Computed values

| Formula | Symmetry | System | experiment | Theory | Remark | Result |
|---|---|---|---|---|---|---|
| Pr2MgFeO6 | C2/m | - | - | r²SCAN | 4f levels left out | computed band gap E_g 1.10 eV |
| ThMn2Co3(11-21) slab | P6/mmm | - | - | r²SCAN | - | electron work function 3.80 eV |
| Sc6SeS5 | C2/m | - | - | r²SCAN | - | magnetic moment per atom 0.00 Bohr magnetons per atom |
| imiterite (Ag2HgS2) | - | temperature: 300 | - | Boltzmann equation in PBEsol | - | average fractional linewidth Γ/ω at T = 300 K from the phonon BTE with PBEsol force constants 11.77 % |
| KZnAs | P6_3/mmc | - | - | r2SCAN+rVV10 | - | max. principal κ_L (300 K, BTE, r2SCAN) 5.77 W/(m·K) |
| Y3GaS6 | R3 | - | - | r²SCAN | - | formation enthalpy -1.89 eV/atom |
| Ba3Sr4O7 | R-3m | - | - | r²SCAN | - | bulk modulus 85 GPa |
| In3AsSe3 | Cm | - | - | AMSET without the carriers' screening of phonons (r2SCAN's bands fitted to HSE06's, with spin-orbit coupling) | - | Fröhlich scattering fraction for electrons in the impurity-free crystal at 600 K 97 %; AMSET n-type PF_best/PF_worst at 600 K and the optimal doping for the best axis 1.6; maximum n-type power factor along the best axis at 600 K (AMSET) 4.3 μW/(cm K²); electrical conductivity at an electron concentration of 10¹⁹ cm⁻³ and 600 K (AMSET) 172 S/cm; electron mobility at n = 10¹⁹ cm⁻³ and 600 K (AMSET) 107 cm2/V·s |
| K2CuTaSe4 | Fddd | - | - | AMSET without the carriers' screening of phonons (r2SCAN's bands fitted to HSE06's, with spin-orbit coupling) | - | Fröhlich scattering fraction for electrons in the impurity-free crystal at 600 K 99 %; AMSET n-type PF_best/PF_worst at 600 K and the optimal doping for the best axis 3.6; maximum n-type power factor along the best axis at 600 K (AMSET) 2.9 μW/(cm K²); electrical conductivity at an electron concentration of 10¹⁹ cm⁻³ and 600 K (AMSET) 1 S/cm; electron mobility at n = 10¹⁹ cm⁻³ and 600 K (AMSET) 1 cm2/V·s |
| CdGaSbS | Pmn2_1 | temperature: 300, bands: hse06, carriers: holes, doping: 19 | - | strained cells' levels (r2SCAN, without spin-orbit coupling) | - | valence-band deformation potential 3.0 eV |
| Ba3Sn2N2 | P21/m | - | - | linear response in r2SCAN | - | dimensionless e-ph coupling constant 0.20 |
| LaMoO4 | C2/c | - | - | HSE | - | largest site-resolved magnetic moment 0.45 Bohr magnetons; saturation magnetisation μ_0M_s 0.00 T; lowest energy among non-FM spin configurations, referenced to FM -4 meV per magnetic atom |
| chalcopyrite MgSnAs2 | - | - | - | AMSET without the carriers' screening of phonons (r2SCAN's bands fitted to HSE06's, with spin-orbit coupling) | - | maximum n-type power factor along the best axis at 600 K (AMSET) 8.6 μW/(cm K²); electrical conductivity at an electron concentration of 10¹⁹ cm⁻³ and 600 K (AMSET) 493 S/cm; electron mobility at n = 10¹⁹ cm⁻³ and 600 K (AMSET) 307 cm2/V·s |
| Ba3In2Te2S4 | Imm2 | - | - | r²SCAN | - | crystallographic density D_x 4.63 g/cm^3; formation energy with respect to competing phases 39 meV per atom; cohesive energy per atom 4.09 eV/atom |
| Mg2RuSn | F-43m | - | - | r2SCAN, from the Fermi surface | - | average plasma frequency 5.45 eV |
| Tb2Rh4Ga3 | Cmce | - | - | r²SCAN | - | phonon-limited electrical resistivity at 300 K in the lowest-resistivity direction 32.63 μΩ-cm |
| calcite-type InBO3 | R-3c | - | - | HSE06, with r2SCAN's spin-orbit correction | - | computed energy gap of the photodiode's absorbing layer 4.71 eV |
| Ba6PtCu | R-3 | - | - | r²SCAN | - | formation enthalpy -0.27 eV/atom |
| BaAg4Te3 | Cmcm | (130) surface | - | r2SCAN+rVV10 | - | surface energy σ 0.22 J/m² |
| DyAlO3 | Pnma | - | formation enthalpy = -1794.6 kJ/mol, or -3.72 eV/atom (perovskite, 298 K) | r2SCAN+rVV10 | - | formation enthalpy -3.74 eV/atom |
| Hg2In2Te(01-12) slab | R-3m | - | - | r2SCAN+rVV10 | - | electron work function 4.15 eV |
| MgVO3 | Cmcm | - | - | r2SCAN+U with the gap of HSE06, with independent particles | - | film k at 193 nm 0.15; Re(ñ) of the film at 193 nm 2.40 |
| GeSb4S4 | P-3m1 | - | - | optB86b-vdW | - | crystallographic density D_x 5.11 g/cm^3; formation energy with respect to competing phases 57 meV per atom; DOS(E_F) 0.05 per eV per atom |
| FeGeSbO6 | P4_2nm | - | - | r2SCAN+U | - | volume per atom 10.5 Å^3/atom |
| CuAlGeSe4 | I-4 | - | CuAlGeSe4 (tetragonal): band gap = 2.25 eV | HSE | - | computed band gap E_g 2.02 eV |
| rocksalt ZrC | - | - | resistivity = 63.4 μΩ cm (fcc) | GGA-PBEsol | - | electron-phonon resistivity at 300 K 16.1 μΩ-cm |
| NbSe5 | Cmcm | - | - | r2SCAN+D4 | - | lowest principal plasma energy 0.76 eV; second-highest principal plasma energy divided by the highest 0.87; solar absorptivity of a planar surface 57 %; −ε_1/ε_2 at 633 nm 0.00; 633 nm reflectivity 42 %; reflectance contrast between polarisations at 633 nm 27 points |
| ordered Mg0.5Cd0.25Zn0.25Se | I-42m | - | - | HSE | - | formation enthalpy -1.11 eV/atom |
| ScTi3As2 | I4mm | - | - | r2SCAN+rVV10 | - | shear modulus G 76 GPa; elastic modulus 190 GPa |
| PtTe5 | P2/m | - | - | r2SCAN+rVV10, harmonic | - | RMS displacement of Te along one axis at 298 K (r2SCAN+rVV10) 0.1108 Å |
| LaAuO3 | Pbcm | - | - | HSE | - | magnetic moment per atom 0.00 Bohr magnetons per atom |
| U2V2O11(1 0 -2) slab | P2_1/c | - | - | r²SCAN | - | surface energy σ 0.38 J/m² |